According to TM, the Ta_Bi defect in rhombohedral bismuth(III) selenide (R-3m) (1 in every 14 substituted) (remark: doubtful: it includes the strain energy of another functional's geometry) has a substitution energy of 0.53 eV.
According to r2SCAN, Ga substituting for Si (site 1 of 2) in Ge3Si2C (P3m1) (1 in 18) (remark: doubtful: two programs disagree under PBEsol) has a substitution energy of 0.13 eV.
At the PBEsol level, the Br_Se defect in LaSrAsSe (R3m) (1 in every 7 substituted) (remark: doubtful) shows a substitution energy of 0.05 eV.
At the PBEsol level, the O_N defect (site 1 of 4) in ordered Sn1.5GeSi0.5N4 (R3m) (1 in every 32 substituted) shows a substitution energy of -2.09 eV.
At the r2SCAN level, the Si_Ga defect in GaCu3Sc2 (R-3m) (1 in every 4 substituted) shows a substitution energy of -0.34 eV.
At the HSE06 level, the Sc_Ca defect in scheelite-type calcium molybdate (1 in every 8 substituted) shows a substitution energy of 0.76 eV.
According to TM, the Al_B defect (site 4 of 5) in In2B5N7 (Cm) (1 in every 15 substituted) (remark: doubtful: it includes the strain energy of another functional's geometry) has a substitution energy of -0.56 eV.
At the r2SCAN level, the Hg_Ga defect (next to 1 As and 3 P) in Ga3P2As (P63mc) (1 in every 24 substituted) shows a substitution energy of 1.97 eV.
According to r2SCAN, the Zr_Sr defect (site 1 of 2) in GaCuSr2 (R3m) (1 in every 14 substituted) has a substitution energy of 1.04 eV.
According to r2SCAN, the Na_Nb defect in W2Nb (Fd-3m) (1 in every 8 substituted) has a substitution energy of 2.65 eV.
According to SevenNet-l3i5 (machine-learned potential), the Pb_Ru defect in B2 RuTi (1 in every 16 substituted) has a substitution energy of 2.82 eV.
At the PBEsol level, the Ir_Ni defect (site 1 of 2) in La438 (Fmmm) (1 in every 6 substituted) (remark: doubtful) shows a substitution energy of 1.60 eV.
At the HSE06+D3(BJ) level, the I_Cl defect in N5S5Cl (C2/c) (1 in every 4 substituted) (remark: doubtful: it includes the strain energy of another functional's geometry) shows a substitution energy of 0.45 eV.
At the r2SCAN level, the Ta_Sn defect in ordered CdSn0.5Si0.5As2 (I-4) (1 in every 4 substituted) shows a substitution energy of 0.90 eV.
According to r²SCAN+SOC, Nb substituting for Ti (7-fold site) in Ti5Se4 (I4/m) (1 in 15) (remark: doubtful: it includes the strain energy of another functional's geometry) has a substitution energy of 0.58 eV.
According to PET-MAD-S 1.6 (machine-learned potential), Ga substituting for Ge (8-fold site) in Y2Pt4InGe3 (C222) (1 in 9) has a substitution energy of -0.43 eV.